Computed values

Within LDA, a neutral missing Se atom (v_{Se}) (site 3 of 3) in monoclinic Se5Y6Zn (No. 12) (36-atom simulation cell) is found to have a mean density of states in a window of roughly ±0.4 eV centred on EF of 0.448 states/eV per atom.
Within SG4, monoclinic AlBa3O8SSb2 (No. 8) (intermediate pair configuration) is found to have a mean density of states in a window of roughly ±0.4 eV centred on EF of 0.098 states/eV per atom.
YPtAu2 (I-4m2) was studied in GGA-PBEsol, where its mean density of states in a window of roughly ±0.4 eV centred on EF equals 0.314 states/eV per atom.
Within r²SCAN, a neutral O interstitial (O_{i}) in tetragonal GeSiW (No. 107) (36-atom simulation cell) is found to have a mean density of states in a window of roughly ±0.4 eV centred on EF of 0.184 states/eV per atom.
A neutral C-on-S antisite defect (C_{S}) (site 2 of 2) in rhombohedral CS4Se3Y8 (No. 166) (32-atom simulation cell) was studied in LDA, where its mean density of states in a window of roughly ±0.4 eV centred on EF equals 0.324 states/eV per atom.
Ta replacing vanadium (Ta_{V}) in cubic MoV4Zr (No. 216) (1 out of 16) was studied in GGA-PBEsol, where its mean density of states in a window of roughly ±0.4 eV centred on EF equals 1.234 states/eV per atom.
Within BEEF-vdW, a neutral Si interstitial (Si_{i}) in tetragonal La2Ni3Si4Zn (No. 115) (30-atom simulation cell) is found to have a mean density of states in a window of roughly ±0.4 eV centred on EF of 0.367 states/eV per atom.
A neutral missing N atom (v_{N}) (next to 1 Hf, 2 Ti and 3 Zr) in tetragonal HfN4TiZr2 (No. 119) (32-atom simulation cell) was studied in GGA-PBEsol, where its mean density of states in a window of roughly ±0.4 eV centred on EF equals 0.388 states/eV per atom.
Within GGA-PBEsol, Au replacing Pt (Au_{Pt}) in orthorhombic PtY2 (No. 62) (1 out of 8) is found to have a mean density of states in a window of roughly ±0.4 eV centred on EF of 0.927 states/eV per atom.
A neutral Li interstitial (Li_{i}) in trigonal C5NbSi3Ta (No. 156) (40-atom simulation cell) was studied in r2SCAN+rVV10, where its mean density of states in a window of roughly ±0.4 eV centred on EF equals 0.290 states/eV per atom.
Within r2SCAN+SOC, Be substituting for Al in Ta2AlC MAX phase (P63/mmc) (1 in 8) is found to have a mean density of states in a window of roughly ±0.4 eV centred on EF of 0.289 states/eV per atom.
Within rVV10, I substituting for Te (site 4 of 4) in NbWMo2Te8 (P-6m2) (1 in 32) (remark: doubtful: the cells may differ in a second way, such as a distortion that only some of them made, so their differences needn't come from the stated change) is found to have a mean density of states in a window of roughly ±0.4 eV centred on EF of 0.371 states/eV per atom.
Within OFR2, cubic Ga5MgO8 (No. 216) is found to have a mean density of states in a window of roughly ±0.4 eV centred on EF of 0.081 states/eV per atom.
TaMo3CN3 (P3m1) was studied in rMS-RPBEl, where its mean density of states in a window of roughly ±0.4 eV centred on EF equals 0.327 states/eV per atom.
Nb2W2S5Se3 (Cm) was studied in rVV10, where its mean density of states in a window of roughly ±0.4 eV centred on EF equals 0.412 states/eV per atom.
Within HSE, Ni replacing Pt (Ni_{Pt}) in tetragonal IrPt2Ti (No. 123) (1 out of 16) is found to have a mean density of states in a window of roughly ±0.4 eV centred on EF of 0.407 states/eV per atom.